DFT results

CdNbPt2 in P4/mmm, No. 123 by LDA => bulk modulus K 213 GPa
GaAlAsSb in P3m1, No. 156, -2.4% biaxial strain in the (0001) plane by PET-OMat-S (machine-learned potential) => cell volume per atom 25.7 Å^3/atom
NaRhSe2 in R-3m, No. 166 by HSE06 => cell volume per atom 20.3 Å^3/atom
InGa3P4 in P3m1, -2.4% biaxial strain in the (10-10) plane by PBEsol (remark: doubtful) => static k value 12.4
SrVF6 in R-3m, No. 166 by PBEsol (remark: without LO-TO splitting) => highest phonon wavenumber at q = 0 (without LO–TO splitting) 620 cm⁻¹
Al2BAs3 in I-4m2, No. 119, at 8 GPa by TASK => computed electronic band gap 1.42 eV
Hf3PbO8 in P-43m, No. 215 by r2SCAN => cell volume per atom 11.3 Å^3/atom
ZrIn2Ga in I4/mmm, No. 139 by PET-MAD-S 1.6 (machine-learned potential) => bulk modulus K 82 GPa
Ti3Nb3C4N2 in P4mm by HISS => N(E) within ~0.4 eV of EF 0.272 states/eV per atom
Cu3TaSeS2Te in Cm, No. 8 by PBEsol => average ε∞ 7.684, long-wavelength index of refraction (isotropic average) 2.772
Cs2KCo3Se6 in C2/m, No. 12, +1.2% biaxial strain in the (100) plane by HSE06 => longest center-to-vertex distance in the Se coordination polyhedron 2.498 Å, ε⊥ (normal to the (100) plane) -1.015 %
Ba3InN3 in P63/m, No. 176 by r2SCAN => ΔEf -0.51 eV atom⁻¹
Ti6WMoC4 in R3m, No. 160 by HSE06 => computed electronic band gap 0.00 eV
Ti5NbRh2 in P-4m2, No. 115 by PET-OMAD-S (machine-learned potential) => cell volume per atom 15.4 Å^3/atom
TiGeO4 in P21/c by rigid-ion Morse (force field) => total-energy difference E − E_I-4m2 -37.62 meV/atom
Rh2Ge in P-62m, No. 189, on the lattice of Pd2Ge by OFR2 => computed electronic band gap 0.00 eV
Mo3AlGa2Sb3 in Fmm2, -2.4% biaxial strain in the (100) plane, other dimensions held by HSE06 => computed electronic band gap 0.00 eV
GaVO4 in I-4, No. 82, at 4 GPa by vdW-DF-C09 => computed electronic band gap 3.26 eV
Sr5CaMg2Ag4 in I4/mmm, No. 139 by PBEsol => lowest Γ-point phonon frequency excluding acoustic modes (imaginary reported as negative) 37.45 cm⁻¹
Al2SbAs in P-4m2, No. 115, 1 + 1 superlattice by mBJ => electron effective mass m* 0.22 m_e
Ge5Se6 in C2/m, No. 12 by AM05 (remark: doubtful: it includes the strain energy of another functional's geometry) => ΔEf -0.20 eV atom⁻¹
Mg2PbSiSb4 in I-4, No. 82, +0.8% biaxial strain in the (001) plane by HSE12 => cell volume per atom 33.0 Å^3/atom
Ba2YAlO5 in Imma, No. 74, on the lattice of Ba2InAlO5 by HSE06 => computed direct band gap 4.619 eV
GaAlBP3 in P3m1, at 8 GPa by r2SCAN => cell volume per atom 16.3 Å^3/atom
Ti4AlC2S in P-6m2, No. 187 by MACE-MPA-0 (machine-learned potential) => lowest Γ-point phonon frequency excluding acoustic modes (imaginary reported as negative) 111.6 cm⁻¹
ZrSiC2 in Pmn21, on the lattice of TiSiC2 by HSE06 => computed electronic band gap 1.07 eV
LaHgHfSb3 in P21/m, No. 11 by PBEsol => ΔEf -0.61 eV atom⁻¹
Hg8S3SeTe4 in P3m1 by PBEsol (remark: without LO-TO splitting) => highest phonon wavenumber at q = 0 (without LO–TO splitting) 250 cm⁻¹
FrCdCl3 in Pm-3m by PBEsol+D3(BJ)+SOC => cell volume per atom 27.5 Å^3/atom
Sn2GeSiO8 in Cmmm, No. 65 by PET-MAD-S 1.6+D3(BJ) (machine-learned potential) => lowest Γ-point phonon frequency excluding acoustic modes (imaginary reported as negative) 132.7 cm⁻¹, lattice thermal conductivity (κxx + κyy + κzz)/3 at 300 K 27.78 W/m-K, directionally averaged lattice thermal conductivity at 300 K without isotope scattering 28.94 W/m-K
TiMoGe in Pmm2, No. 25 by HSE06 => computed electronic band gap 0.00 eV
Pd3Pt in I4/mmm, No. 139, on the lattice of Rh3Pt by WC => N(E) within ~0.2 eV of EF 1.922 states/eV per atom, mean Fermi velocity ⟨vF⟩ 2.843 10⁵ m/s